LDA gives TaS2 (tantalum disulfide) (No. 166) a N(E) within ~0.2 eV of EF of 0.486 states/eV per atom. LDA predicts that the (010) facet of FeNiB2 (iron nickel boride) (No. 26) (7.8-Å-thick slab) (remark: doubtful) has a N(E) within ~0.2 eV of EF of 0.752 states/eV per atom. PBE gives the (0001) surface of dhcp Co (P63/mmc) (4.0 Å film) a N(E) within ~0.2 eV of EF of 0.784 states/eV per atom, a spin polarisation near the Fermi level of -60.12 % and a maximum site-projected spin moment of 1.690 Bohr magnetons. PBE gives the (11-20) facet of PdSe (palladium(II) selenide) (No. 194) (7.6-Å-thick slab) a N(E) within ~0.2 eV of EF of 0.572 states/eV per atom. PBEsol gives ordered In0.5Ga0.5Bi (001) (No. 115) (19.1-Å-thick slab) (remark: doubtful) a N(E) within ~0.2 eV of EF of 0.276 states/eV per atom. r2SCAN predicts that the (111) surface of AuCu3-type YSn3 (Pm-3m) (8.0 Å film) (remark: doubtful) has a N(E) within ~0.2 eV of EF of 0.424 states/eV per atom. PBE gives InGaAsSb (R3m) a N(E) within ~0.2 eV of EF of 0.117 states/eV per atom. PBE predicts that the (110) facet of Li-Ru-Ga compound LiRuGa2 (No. 225) (10.7-Å-thick slab) has a N(E) within ~0.2 eV of EF of 0.455 states/eV per atom. r2SCAN+SOC predicts that TiZnTe4 (titanium zinc telluride) (No. 10) has a N(E) within ~0.2 eV of EF of 0.378 states/eV per atom. WC gives the (10-10) facet of Mn-Ir compound Mn3Ir (No. 194) (4.5-Å-thick slab) (remark: doubtful) a N(E) within ~0.2 eV of EF of 1.474 states/eV per atom. r2SCAN predicts that the (11-20) surface of HfZr (P-6m2) (7.9 Å film) (remark: doubtful) has a N(E) within ~0.2 eV of EF of 0.692 states/eV per atom. PBE gives C49 hafnium digermanide a N(E) within ~0.2 eV of EF of 0.256 states/eV per atom. r2SCAN gives B2 PdCu (110) (14.7-Å-thick slab) (remark: doubtful) a N(E) within ~0.2 eV of EF of 0.611 states/eV per atom. AM05 gives the (100) facet of PtPdGe2 (platinum palladium germanide) (No. 31) (5.5-Å-thick slab) a N(E) within ~0.2 eV of EF of 0.509 states/eV per atom. PBEsol gives the (110) facet of Li-Cd-Pt-Sn compound LiCdPtSn (No. 216) (4.6-Å-thick slab) (remark: doubtful) a N(E) within ~0.2 eV of EF of 0.394 states/eV per atom. PBEsol predicts that the (0001) facet of Mn-Co compound MnCo2 (No. 164) (17.8-Å-thick slab) (remark: doubtful) has a N(E) within ~0.2 eV of EF of 1.612 states/eV per atom. PBE+D3(BJ) gives an atomically thin sheet of NbSe2 (niobium diselenide) (No. 194) (4-layer) a N(E) within ~0.2 eV of EF of 0.866 states/eV per atom. PBE predicts that the (001) facet of Ru-Al compound Ru2Al3 (No. 139) (7.1-Å-thick slab) (remark: doubtful) has a N(E) within ~0.2 eV of EF of 0.220 states/eV per atom. vdW-DF-cx predicts that TaNb2Se6 (C2/m) has a N(E) within ~0.2 eV of EF of 0.440 states/eV per atom. LDA gives TiAl (titanium aluminide) (No. 187) a N(E) within ~0.2 eV of EF of 1.313 states/eV per atom and an average Fermi velocity of 2.842 10⁵ m/s. r2SCAN gives the (110) surface of NiRu (P4/mmm) (9.0 Å film) a N(E) within ~0.2 eV of EF of 1.425 states/eV per atom. r2SCAN predicts that the (11-20) facet of NbZrN2 (niobium zirconium nitride) (No. 187) (4.6-Å-thick slab) has a N(E) within ~0.2 eV of EF of 0.730 states/eV per atom. r2SCAN gives Hf3TiC2N2 (110) (No. 99) (11.4-Å-thick slab) a N(E) within ~0.2 eV of EF of 0.224 states/eV per atom. PBE gives the (110) facet of MnNiO2 (manganese nickel oxide) (No. 123) (8.7-Å-thick slab) (remark: not the ground state; doubtful) a N(E) within ~0.2 eV of EF of 0.582 states/eV per atom and a spin polarisation near the Fermi level of -30.72 %. PBE gives the (100) facet of Ag-In compound AgIn (No. 12) (12.2-Å-thick slab) (remark: doubtful) a N(E) within ~0.2 eV of EF of 0.323 states/eV per atom. revPBE+D3(BJ) predicts that the (11-20) facet of Sr-Cu-Ga compound SrCu2Ga (No. 166) (4.2-Å-thick slab) has a N(E) within ~0.2 eV of EF of 0.842 states/eV per atom. PBEsol predicts that the (100) facet of MnFeGe4 (manganese iron germanide) (No. 97) (5.8-Å-thick slab) has a N(E) within ~0.2 eV of EF of 0.636 states/eV per atom, a spin polarisation near the Fermi level of -33.74 % and a maximum site-projected spin moment of 2.144 Bohr magnetons. PBE predicts that the (100) surface of InBi (P4/nmm) (19.9 Å film) (remark: doubtful) has a N(E) within ~0.2 eV of EF of 0.430 states/eV per atom. PBE gives the (001) surface of Ni2GeSi (P21) (4.6 Å film) a N(E) within ~0.2 eV of EF of 0.416 states/eV per atom. optB88-vdW gives the Cu-Sn-Bi compound Cu2SnBi (No. 187) a N(E) within ~0.2 eV of EF of 0.420 states/eV per atom, a GH of 23.54 GPa, an isotropic Young's modulus in the Voigt–Reuss–Hill (VRH) scheme of 63.49 GPa, a stiffness matrix element C11 of 91.58 GPa, a stiffness matrix element C12 of 63.32 GPa and a stiffness matrix element C13 of 50.21 GPa. PBEsol gives In2BAs3 (No. 156) a N(E) within ~0.2 eV of EF of 0.070 states/eV per atom. optB88-vdW predicts that TiTaSi4 (titanium tantalum silicide) (No. 22) has a N(E) within ~0.2 eV of EF of 0.254 states/eV per atom.